DFT results

With DFT (LDA), we obtain for AgLiCl$_2$ (R-3m) an E$_f$ of -1.32 eV/atom. With WC, we obtain for infinite-layer CuCaO$_2$ an E$_f$ of -2.00 eV/atom. Calculations on NiCo$_2$FeB$_2$ (Cm) with RPBE (remark: doubtful: it includes the strain energy of another functional's geometry) yield an E$_f$ of -0.19 eV/atom. With PET-MAD-S 1.6+D3(BJ) (machine-learned potential), we obtain for GaIn3N4 (P3m1) an E$_f$ of -0.25 eV/atom.